First-principles data

We ran harmonic transition-state theory on optB88-vdW//rev-vdW-DF2 on SiH₂OC(CH₃)(CHC(CH₃)(O))* → SiHOC(CH₃)(CHC(CH₃)(O))* + H* on Co/Si-terminated CoSi(100) (remark: the same calculation in rev-vdW-DF2 missed its lab check on barriers) and found that its log10 k_fwd (s⁻¹) at 200 °C is 9.1, its log10 k_fwd (s⁻¹) at 300 °C is 10.0 and its log10 k_fwd (s⁻¹) at 400 °C is 10.6.